Crystal & Space group & System & Theory & Remark & Result \\
\hline
AlGa$_2$InAs$_4$ & Amm2, #38 & Zn at the Al position, 1 in every 4 substituted & HSE & doubtful: it includes the strain energy of another functional's geometry & substitution energy 1.3 eV \\
ordered PbS$_{0.5}$Se$_{0.5}$ (1 0 0) surface & Pmn2$_1$, #31 & film thickness 4.3 Å & PBE0@PBE & - & electron affinity 2.7 eV \\
Pd$_2$ZrMg (1 1 0) surface & P4/mmm, #123 & film thickness 4.5 Å & HSE & doubtful: it includes the strain energy of another functional's geometry & surface energy 1.2 J/m² \\
ScOF & Fddd, #70 & - & RS-DDH & - & calculated widest gap near the Fermi level 7.729 eV; calculated gap between filled and empty levels 7.729 eV \\
LaScTl2Se4 & P2/m & neutral La-on-Tl antisite (site 1 of 2), 32-atom cell & r²SCAN & doubtful: the moment doesn't fit the electron count, so bands are partly filled on this k-mesh & net spin moment of the cell 0.530 μB; largest spin moment on one atom 0.266 μB \\
NiFeB & Pnma, #62 & Ga at the B position, dopant: Ga, 25% & PBEsol+DMFT & - & largest lasting moment of a d shell in the paramagnet 1.828 μB; largest instantaneous moment of a d shell 2.339 μB \\
Cd$_2$ZnRu$_6$La$_6$ & Immm, #71 & - & PET-OMat-S (machine-learned potential) & - & volume 23 Å³ per atom \\
MgRh3B & Amm2 & neutral Mg-on-Rh antisite (14-fold site), 30-atom cell, from the pure elements & GGA-PBEsol & - & defect formation energy 0.8 eV \\
SnBaO$_3$ (11-20) surface & R-3, #148 & film thickness 11.4 Å & GGA-PBEsol & - & surface energy 0.7 J/m² \\
RbBeCl3 & Cmc21 & - & HSE & - & calculated smallest direct gap 6.681 eV \\
CdBr$_2$ & P6$_3$mc, #186 & sheet, 1 monolayer & r2SCAN+D3(BJ) & - & hole mass (harmonic mean over directions) 0.912 m_e \\
HfTe$_2$ & R-3m, #166 & sheet, 2-layer slab & r2SCAN+D3(BJ) & - & density of states within about 0.2 eV of the Fermi level 0.176 states/eV per atom \\
Al$_3$AsSb$_2$ & I-4m2, #119 & - & r2SCAN+D3(BJ) & - & calculated widest gap near the Fermi level 1.343 eV; calculated gap between filled and empty levels 1.343 eV \\
NbSe$_4$ & C2/c, #15 & Bi at the Nb position, 1 in every 6 substituted & r²SCAN & - & density of states within about 0.4 eV of the Fermi level 0.237 states/eV per atom \\
Cu$_2$RuBa$_3$O$_9$ & P-3m1, #164 & neutral Ba vacancy defect (site 1 of 2), vs. pure elements, 30 atoms/cell & WC & doubtful: it includes the strain energy of another functional's geometry & defect formation energy 9.4 eV \\
GaMnTiC (10-10) surface & P6$_3$mc, #186 & film thickness 10.2 Å & r²SCAN & doubtful: the cell isn't fully relaxed & net moment 0.8 μB per atom \\
ordered AuBr$_{0.5}$I$_{0.5}$ & Cmme, #67 & neutral I-on-Br antisite defect, vs. pure elements, 32 atoms/cell & optPBE-vdW & doubtful: it includes the strain energy of another functional's geometry & defect formation energy 0.1 eV \\
Ti$_4$Zr$_2$HfN$_7$ & R3m, #160 & O at the N position (site 4 of 7), dopant: O, 14.3% & r²SCAN & - & lattice constant a 3.094 Å; lattice constant c 53.52 Å; mean distance from the doped site to its 6 nearest neighbours 2.277 Å; change in volume per atom 0.125 % \\
HfNbAg & P4/nmm & - & HSE & doubtful: it includes the strain energy of another functional's geometry & energy of formation -0.1 eV per atom \\
InClBr$_2$ & P1, #1 & Se at the Cl position (site 2 of 2), 1 in every 8 substituted & HSE06+D3(BJ) & - & calculated gap between filled and empty levels 1.872 eV; net spin moment of the cell 1 μB; largest spin moment on one atom 0.692 μB \\
VLaO$_4$ (0 0 1) surface & I4$_1$/a, #88 & film thickness 11.9 Å & HISS & - & electron affinity 3.1 eV \\
Nb2Pt3S8Se2 & P-3m1 & Bi substituting for Se, 1 in 6 & HSE06+D3(BJ) & - & substitution energy 0.8 eV \\
Fr2NbSeBr5 & I4mm & (100) surface, 11.3 Å film & GGA-PBEsol & - & electron affinity 4.7 eV \\
Ni$_2$WTiSi$_2$ & P2$_1$/m, #11 & - & optB86b-vdW & - & density of states within about 0.4 eV of the Fermi level 0.626 states/eV per atom \\